Relaxed structures from a DFT study of S on O's site next to a vacancy of Si in SiO2 (P3221)

They can include metastable forms, forms that only their symmetry keeps from distorting, and reference structures, such as a clean host or a free molecule. Many lattices were held, and may come from another functional. Learned potentials proposed many of the starting structures, and made any amorphous part.

A supercell with the defect (47 O, 1 S and 23 Si atoms), relaxed in r2SCAN:
71
Lattice="0 -8.5203 -5.416 0 8.5203 -5.416 9.8384 0 -5.416" pbc="T T T"
O 8.347 0.638 -13.717
O 6.489 -1.222 -13.2
Si 9.615 4.245 -12.686
Si 7.361 -0.013 -12.597
O 8.989 -2.923 -12.109
O 6.354 1.09 -12.001
O 8.579 5.192 -11.898
O 3.66 -0.361 -11.843
O 6.01 3.598 -11.55
O 8.318 -0.497 -11.4
Si 3.792 -1.768 -11.059
Si 8.826 -1.923 -10.859
Si 6.205 2.18 -10.814
Si 8.482 6.285 -10.721
O 9.727 -6.851 -10.302
O 5.236 -1.828 -10.333
O 7.129 -6.241 -9.925
O 2.67 -1.987 -9.926
O 4.95 1.846 -9.869
O 7.532 2.225 -9.914
O 2.365 2.345 -9.858
O 7.732 -2.479 -9.814
O 7.619 5.671 -9.504
Si 8.599 -6.567 -9.19
Si 6.313 -2.07 -9.17
Si 1.292 -2.091 -9.123
Si 3.641 1.99 -8.945
Si 8.709 2.022 -8.841
Si 6.249 5.984 -8.7
O 1.037 -3.552 -8.476
O 4.445 -5.272 -8.271
O 8.868 -5.241 -8.333
O 6.391 -0.701 -8.305
O 3.418 0.58 -8.188
O 5.997 -3.223 -8.12
O 8.876 3.36 -7.975
O 1.39 -1.066 -7.875
O 3.771 3.159 -7.856
O 8.363 0.861 -7.767
O 5.852 4.726 -7.747
Si 5.096 -4.224 -7.267
Si 0.05 -4.106 -7.319
Si 2.457 -0.13 -7.1
Si 7.184 0.003 -7.113
Si 4.553 4.18 -6.881
O 1.756 -7.143 -6.833
O 3.656 5.526 -6.687
O 3.945 -3.409 -6.486
O 1.567 0.949 -6.323
O 6.055 0.992 -6.349
O 0.499 3.334 -6.179
O 0.909 -4.778 -6.127
O 3.403 -0.917 -6.04
O 7.755 -0.941 -5.955
Si 1.249 -6.262 -5.587
O 4.813 3.469 -5.45
Si 3.812 -2.312 -5.315
Si 1.224 2.173 -5.345
O 0.373 -1.71 -4.686
S 6.019 1.138 -4.747
O 2.554 2.81 -4.737
O 0.079 6.76 -4.73
O 5.159 -2.154 -4.433
O 2.683 -2.814 -4.298
O 0.236 1.642 -4.182
Si 4.06 2.469 -4.22
Si 1.415 -2.175 -3.551
O 3.6 0.98 -3.392
O 1.789 -0.862 -2.718
O 0.813 -3.335 -2.625
Si 2.745 0.328 -2.182

A supercell with the defect (47 O, 1 S and 23 Si atoms), relaxed in PBEsol:
71
Lattice="0 -8.5203 -5.416 0 8.5203 -5.416 9.8384 0 -5.416" pbc="T T T"
O 8.359 0.597 -13.748
O 6.468 -1.22 -13.173
Si 9.605 4.278 -12.683
Si 7.362 -0.002 -12.601
O 8.968 -2.927 -12.106
O 6.362 1.144 -12.043
O 8.551 5.268 -11.949
O 3.669 -0.362 -11.781
O 5.798 3.613 -11.475
O 8.324 -0.465 -11.388
Si 3.819 -1.799 -11.036
Si 8.864 -1.895 -10.86
Si 6.181 2.192 -10.81
Si 8.504 6.322 -10.717
O 9.779 -6.854 -10.28
O 5.29 -1.878 -10.343
O 7.566 2.346 -9.998
O 7.155 -6.228 -9.939
O 2.721 -2.056 -9.874
O 2.46 2.369 -9.916
O 5.033 1.722 -9.774
O 7.817 -2.427 -9.746
O 7.648 5.684 -9.495
Si 8.622 -6.578 -9.186
Si 1.308 -2.154 -9.115
Si 6.339 -2.158 -9.147
Si 3.669 1.95 -8.93
Si 8.674 2.023 -8.867
Si 6.254 5.998 -8.71
O 0.987 -3.634 -8.522
O 8.865 -5.266 -8.289
O 4.252 -5.224 -8.253
O 6.1 -3.451 -8.231
O 3.354 0.54 -8.194
O 6.258 -0.872 -8.148
O 8.241 0.791 -7.903
O 8.826 3.295 -7.886
O 1.378 -1.172 -7.824
O 3.786 3.117 -7.827
O 5.855 4.716 -7.778
Si 5.029 -4.202 -7.301
Si 0.023 -4.132 -7.308
Si 2.371 -0.122 -7.085
Si 7.123 -0.028 -7.094
O 1.751 -7.158 -6.857
Si 4.567 4.172 -6.875
O 3.653 5.521 -6.705
O 3.984 -3.155 -6.643
O 1.37 0.98 -6.46
O 6.02 1.005 -6.333
O 0.933 -4.762 -6.118
O 0.479 3.434 -6.103
O 7.794 -0.855 -5.887
O 3.306 -0.776 -5.913
Si 1.289 -6.259 -5.597
Si 1.176 2.169 -5.384
O 4.845 3.498 -5.419
Si 3.822 -2.215 -5.333
O 2.591 2.678 -4.853
O 0.131 6.759 -4.755
O 0.451 -1.682 -4.743
S 6.029 1.152 -4.724
O 5.19 -2.087 -4.463
O 2.736 -2.862 -4.328
O 0.233 1.644 -4.17
Si 4.074 2.449 -4.221
Si 1.464 -2.194 -3.585
O 3.679 0.955 -3.355
O 0.821 -3.355 -2.674
O 1.844 -0.894 -2.722
Si 2.781 0.31 -2.164

A supercell with the defect (47 O, 1 S and 23 Si atoms), relaxed in RPBE:
71
Lattice="0 -8.5203 -5.416 0 8.5203 -5.416 9.8384 0 -5.416" pbc="T T T"
O 8.374 0.556 -13.734
O 8.886 3.213 -13.646
O 6.412 -1.196 -13.174
Si 9.814 -4.158 -12.692
Si 9.619 4.292 -12.673
Si 7.335 0.002 -12.591
O 8.911 -2.946 -12.081
O 6.361 1.197 -12.067
O 8.534 5.276 -11.961
O 3.629 -0.37 -11.706
O 5.636 3.617 -11.424
O 8.251 -0.478 -11.342
Si 3.823 -1.83 -11
Si 8.834 -1.905 -10.83
Si 6.176 2.22 -10.804
Si 8.534 6.351 -10.736
O 5.317 -1.897 -10.336
O 7.602 2.47 -10.068
O 7.237 -6.226 -9.97
O 2.589 2.437 -9.991
O 2.762 -2.161 -9.813
O 7.835 -2.458 -9.676
O 5.13 1.664 -9.69
O 7.664 5.742 -9.498
Si 8.678 -6.61 -9.156
Si 1.313 -2.208 -9.106
Si 6.33 -2.226 -9.112
Si 3.712 1.94 -8.932
Si 8.656 2.035 -8.908
Si 6.243 6.024 -8.733
O 0.93 -3.683 -8.516
O 6.083 -3.563 -8.25
O 3.294 0.523 -8.253
O 4.106 -5.19 -8.25
O 6.196 -0.981 -8.053
O 8.167 0.731 -8.066
O 1.35 -1.215 -7.815
O 3.803 3.084 -7.795
O 8.788 3.229 -7.817
O 5.858 4.717 -7.814
Si 4.942 -4.199 -7.303
Si 2.315 -0.108 -7.115
Si 7.116 -0.045 -7.126
O 1.756 -7.129 -6.875
Si 4.586 4.17 -6.87
O 3.946 -3.061 -6.705
O 3.654 5.519 -6.71
O 1.268 1.005 -6.557
O 6.037 1.029 -6.365
O 0.903 -4.749 -6.072
O 0.549 3.517 -6.071
O 7.883 -0.793 -5.915
O 3.26 -0.701 -5.905
Si 1.339 -6.242 -5.584
Si 3.806 -2.154 -5.361
Si 1.171 2.168 -5.425
O 4.874 3.529 -5.393
O 2.641 2.54 -4.931
O 0.051 -6.895 -4.781
O 0.443 -1.649 -4.758
O 0.189 6.742 -4.799
S 6.08 1.164 -4.742
O 5.199 -2.053 -4.513
O 2.743 -2.83 -4.341
O 0.235 1.667 -4.189
Si 4.09 2.433 -4.208
Si 1.458 -2.17 -3.597
O 3.755 0.926 -3.3
O 0.815 -3.352 -2.707
O 1.829 -0.876 -2.71
Si 2.795 0.307 -2.135
